Computed values

Q: What does r2SCAN meta-GGA give for ScBiS$_3$ (#161) (+0.8% uniaxial strain along [1-100])?
A: The volume is 24 Å³/atom.

Task: estimate the DFT (PBEsol) result for B2 cobalt monoaluminide (#221).
Answer: density 6.341 g/cm³, mean distance to the nearest neighbour 2.445 Å, lattice constant a 2.823 Å and mean distance from the Co site to its 14 nearest neighbours 2.607 Å
Measurements on it find a density of 6.04 g/cm³ (given as specific gravity) and a = 2.86 Å (CsCl type).

Task: estimate the HSE06 hybrid DFT result for Ba4CuAuO4Cl2 (C2/m).
Answer: highest zone-centre vibration of the computed cell 618.1 cm⁻¹ and energy of mixing from Ba2AuO2Cl and Ba2CuO2Cl in the R-3m structure 0.730 meV/atom

Q: What does DFT (PBEsol) give for In$_3$GaAsPSb$_2$ (#8) (-1.5% biaxial strain in the (001) plane) (remark: without LO-TO splitting)?
A: The top optical phonon is 338 cm-1.

Q: What does r2SCAN meta-GGA give for α-rhombohedral elemental boron (+1.2% biaxial strain in the (0001) plane)?
A: The static permittivity is 9.
Experiment gives unstrained B (β-B, R-3m) a static permittivity of 13 (at 0.5 MHz).

Q: What does r2SCAN meta-GGA give for ZrNi4In (F-43m)?
A: The density of states within about 0.2 eV of the Fermi level is 0.829 states/eV per atom, the Drude plasma energy (mean over directions) is 3.122 eV and the resistivity times mean free path, ρλ (mean over directions) is 12.09 10⁻¹⁶ Ω m².

Task: estimate the PET-MAD-S 1.6 (machine-learned potential) result for Tl2CdSnTe3Se (Cm).
Answer: volume 31 Å³/atom

Task: estimate the HISS result for TaAu$_2$ (#139) (remark: without LO-TO splitting).
Answer: top optical phonon 153 cm-1

Task: estimate the mBEEF result for TaNbRu$_4$Ni$_2$ (#139).
Answer: density of states within about 0.2 eV of the Fermi level 0.747 states/eV per atom

Task: estimate the rMS-RPBEl result for ordered Sn$_{0.5}$Ge$_{0.25}$Si$_{0.25}$ (#25) (-1.5% uniaxial strain along [010]).
Answer: volume 28 Å³/atom

Q: What does PET-OMAD-S (machine-learned potential) give for cubic barium difluoride (#225) (started as fluorite)?
A: The shear modulus (Hill average) is 22.17 GPa, the Young's modulus (Hill average) is 59.59 GPa, the elastic constant C11 is 91.70 GPa, the elastic constant C12 is 49.51 GPa, the elastic constant C44 is 22.92 GPa and the Poisson's ratio (Hill average) is 0.344.
Experimentally, it has a shear modulus of 25.49 GPa (fluorite, single crystal, 298 K, Hill average of single-crystal constants, ultrasonic pulse), a Young's modulus of 65 GPa (cubic, polycrystal, 293 K), a C11 of 89.15 GPa (cubic, single crystal, 298 K), a C12 of 40.3 GPa (fluorite, single crystal), a C44 of 25.68 GPa (single crystal, 298 K) and a Poisson's ratio of 0.31 (cubic, polycrystal, 293 K).

Q: What does PBEsol+U give for Cs$_2$NiF$_5$ (#123) (-1.2% uniaxial strain along [001])?
A: The largest spin moment on one atom is 0.873 μB.